Calculations on an isolated [110] nanowire with a diameter of 1.18 nm, made of cubic OsSi in Pm-3m (36 atoms per unit cell, composition Os18Si18) with PBEsol on rescaled r2SCAN geometries (remark: functionals differ widely on its moments; its moments gain little, and may vanish with more k-points) yield a largest atomic magnetic moment of 0.00 μB.